DFT-PBE gives Hg2BiCl [R3m] a formation energy of -0.17 eV/atom. PET-MAD-S 1.6+D3(BJ) (machine-learned potential) predicts that rhombohedral Sb2Se3 [R-3m, no. 166] has a lowest optical phonon at the zone centre (negative if imaginary) of 53.41 cm⁻¹. MACE-MPA-0+D3(BJ) (machine-learned potential) predicts that CdZn2Ga2O6 [R3m, no. 160] has a volume of 12.0 Å³/atom. PBE0 gives PbCdSSe [R3m] (+3% biaxial strain in the (0001) plane) a calculated smallest direct gap of 2.148 eV.